DFT results

Calculations on YbF2 (Fm-3m) with Boltzmann equation in r²SCAN yield a relative coherence contribution to the lattice thermal conductivity at room temperature (BTE, r2SCAN) of 5.53 % and a mean phonon Γ/ω at room temperature (r2SCAN BTE) of 4.80 %.

With r2SCAN meta-GGA, we obtain for BaLu2O4 (Pnma) a volumetric mass density of 8.82 g/cm3, an energy above the lowest-energy combination of other phases of -1 meV atom⁻¹ and a cohesion energy of 6.73 eV per atom.

With HSE06 hybrid DFT, we obtain for zircon erbium orthovanadate (remark: 4f levels left out) a theoretical energy gap of 4.48 eV.

Calculations on Ba2Sr3Pd (0 1 3) (Immm) with r2SCAN meta-GGA (remark: perhaps lowered by a distortion) yield a surface energy of 0.34 J/m^2.

Calculations on MgZnS2 (Pmn21) with r²SCAN+rVV10 yield a shear modulus G of 26 GPa and an elastic modulus (E) of 70 GPa.

Calculations on TiMn2 (P63/mmc) with r²SCAN+DMFT at 600 K with a fixed double counting yield a light transmittance τv (metal film, thickness 10 nm, DMFT) of 13 %, an energy gap of the paramagnetic phase in the DMFT optical-response calculation of 0.0 eV, a ∫σ_DMFT(ω)dω/∫σ_band(ω)dω for ħω below 0.5 eV of 89 %, an optical absorption coefficient α at λ = 5000 nm (DMFT) of 28.5 per μm, a R(5000 nm) from DMFT of 84 % and a flat-surface solar absorptivity calculated by DMFT of 33.3 %.

Calculations on MgZn3O4 (R3m) with HSE06 hybrid DFT yield an a-axis lattice thermal conductivity at room temperature (BTE, HSE06) of 40.88 W/mK, a HSE06 phonon thermal conductivity in the b direction at room temperature from Boltzmann transport theory of 40.88 W/mK, a component of the lattice thermal conductivity tensor along c at room temperature (DFT-HSE06, BTE) of 29.21 W/mK, a phonon MFP at 50% of cumulative κL at room temperature from the HSE06 Boltzmann transport equation of 93.5 nm, an isotropic average of κl at room temperature in the absence of isotopic disorder (HSE06 Boltzmann transport calculation) of 40.08 W/mK and a four-phonon scattering fraction for heat-carrying phonons at room temperature (BTE, HSE06) of 8.0 %.

With r2SCAN meta-GGA, we obtain for FePd6 (R-3m) (remark: the magnetic order is undecided) a net magnetization of 0.68 Bohr magnetons per atom.

Calculations on Pd6Ag3Sn (P2/m) with r2SCAN meta-GGA yield an E_f of -0.22 eV per atom.

With r2SCAN meta-GGA, we obtain for La3AlTe6 (Cmc21) a net magnetization of 0.00 Bohr magnetons per atom.

With Boltzmann equation in r²SCAN, we obtain for CaMg3SiN4 (I41/a) a relative coherence contribution to the lattice thermal conductivity at room temperature (BTE, r2SCAN) of 21.74 %, a ratio of largest to smallest principal lattice thermal conductivity at room temperature from the phonon Boltzmann equation at the r²SCAN level of 1.11, a κ_lat along the lowest-conductivity axis (T = 300 K, r²SCAN) of 4.40 W/mK, a mean phonon Γ/ω at room temperature (r2SCAN BTE) of 1.48 % and a BTE-calculated mean phonon thermal conductivity κph at room temperature using the r²SCAN functional of 4.73 W/mK.

Calculations on SrY2O4 (Pnma) with strained cells' stresses (r²SCAN) yield a longitudinal modulus CL as entered in AMSET of 213 GPa.